DFT results

Crystal; Symmetry; Method; Result
ordered InP0.5As0.5; No. 6; GGA-PBEsol; mean In–neighbor distance (4 nearest neighbors) 2.591 angstrom
Al4InP3Sb2; No. 8; r²SCAN; "mean In–neighbor distance (4 nearest neighbors) 2.575 angstrom; mean Al–neighbor distance (4 nearest neighbors) 2.519 angstrom"
ordered In0.25Ga0.75Se; No. 6; PBE+D3(BJ); "mean In–neighbor distance (4 nearest neighbors) 2.623 angstrom; mean Ga–neighbor distance (4 nearest neighbors) 2.496 angstrom"
Al7InP6As2; No. 5; GGA-PBE; "mean In–neighbor distance (4 nearest neighbors) 2.552 angstrom; mean Al–neighbor distance (4 nearest neighbors) 2.415 angstrom"